First-principles data

Task: estimate the DFT-r2SCAN result for the nitrogen vacancy complexed with the hydrogen interstitial in AlN (charge state +2) (remark: the H fills the vacancy).
Answer: Bader charge of N (one atom 4.9 Å from the defect's centre) -2.43 e

Task: estimate the DFT-HSE06 result for an O vacancy in amorphous InGaZnO4 of low density (4.75 g/cm³) (168-atom sample no. 1, Fermi level at the conduction band minimum, against ½O2) (remark: a learned potential made the glass; not checked against measurements).
Answer: formation energy at the most stable site (charge +2) 2.85 eV and formation energy at the most stable site (charge 0) 2.32 eV

Task: estimate the HSE06+D3(BJ)//r2SCAN+rVV10 result for a single Cu adatom on monolayer MoS2 (unreacted with the surface) (remark: the same calculation in r2SCAN+rVV10 missed its lab check).
Answer: binding energy against the free atom (positive if bound) 1.46 eV

Task: estimate the RPBE//rev-vdW-DF2 result for the reaction Ir(EtCp)(cod)* → Ir(EtCp)* + cod* on Ir(111) precovered with 7.4 O per nm² (1.61 nm² cell, cod: 1,5-cyclooctadiene) (remark: DFT didn't follow the whole path; it binds differently on the clean surface; the clean surface's value is doubtful).
Answer: energy of the transition state less that on the clean surface, both relative to the gas -0.38 eV

Task: estimate the LAK on r2SCAN geometries result for a Ga atom (neighbours O at 1.79, 1.88 and 1.92 Å; nearest metal In at 3.12 Å; 1.79 Å from the defect) with the most spin in its sphere at an O vacancy (charge +1; the missing O was bonded to 1 In and 2 Ga; nearest metals In at 1.4 Å, Ga at 1.8 Å, Ga at 3.2 Å, Ga at 3.3 Å and Ga at 3.4 Å) in amorphous indium gallium zinc oxide with an atomic ratio of In:Ga:Zn = 1:4:1 (remark: a learned potential made the glass; this form is never the stable one in HSE06).
Answer: net s spin on the atom (in its PAW sphere) 0.057 electrons, net p spin on the atom (in its PAW sphere) 0.076 electrons and net d spin on the atom (in its PAW sphere) 0.012 electrons

Q: What does ωB97X-D3(BJ) give for gaseous SiHMeCl2⁻ (doublet, anion of: dichloro(methyl)silane) (remark: the ion is at best metastable)?
A: The Si-H distance (center to ligand) is 1.492 Å, the Si-C distance is 1.895 Å, the Si-Cl distance (center to ligand) is 2.313 Å, the C-Si-Cl angle is 96 degrees, the C-Si-H angle is 109 degrees and the Cl-Si-Cl angle is 162 degrees.

Task: estimate the HISS result for a selenium atom occupying an oxygen lattice site in monoclinic HfO₂ (space group P2₁/c) (O site in a shell of 4 Hf, mean radius 2.20 Å, charge states +4 and +3 with net moments of 0 μB and 1 μB respectively, the +3 state being metastable) (remark: it has rearranged away from the named sites; one charge is never the lowest (negative U); an unsure charge correction; such values missed their lab check).
Answer: vertical emission energy if radiative (electron capture at charge +4) 1.19 eV and vertical photoionization energy (electron release from charge +3) 5.73 eV

Q: What does ωB97M-V/C-PCM//B3LYP-D4 give for the aqueous cleavage of the Si-N bond of SiH(NH2)2-NHSiH3 (a cluster model of hydrogen-rich nitride or polysilazane) by F⁻ (3 extra explicit H2O, [etchant] = 1 M, associative pathway) (remark: this method missed its lab check)?
A: The Gibbs energy of the product complex relative to the separated reactants (25 °C) is 9.2 kJ/mol.

Q: What does r2SCAN on HSE06 geometries give for a vacancy of Ge in diamond-cubic Ge (space group Fd-3m) (at the measured lattice, charge -3, spin 1/2, about C1 symmetry, nucleus: Ge with 4 Ge at 2.46 to 2.53 Å, 2.53 Å from the atom with the most spin) (remark: probably depends on the cell's size; sensitive to the k-mesh)?
A: The net spin on the atom (in its Voronoi cell) is 0.057 electrons.

Task: estimate the rev-vdW-DF2 result for CH₃N(C)CH₂CNC* → CH₃N(C)CH₂C* + CN* on Ni(111).
Answer: N-C distance in the transition state (breaking bond) 1.83 Å, magnitude of the transition state's imaginary frequency (rigid slab) 422 cm-1, net Bader charge on the adsorbate in the transition state -0.99 e and zero-point correction to the forward barrier -0.06 eV

Task: estimate the LAK on r2SCAN geometries result for niobium-doped R3m InGaZnO₄ with a dopant concentration of 1.4×10²¹ cm⁻³ (11.1% of the zinc sites) (Ga/Zn layer-ordered crystal, periodic neutral dopants, pristine r2SCAN cell, no SOC) (remark: not checked against measurements).
Answer: spectral weight kept by the unfolded band (at the Fermi surface) 82 %, share of the band on Nb (at the Fermi surface) 10 % and share of the band on the replaced atom before doping (at the Fermi surface) 0.9 %

Task: estimate the optB88-vdW//PBE0-D3(BJ) result for the gas-phase reaction RuO3 → RuO2 + O (remark: not checked against measurements).
Answer: reaction enthalpy at 298 K 508.6 kJ/mol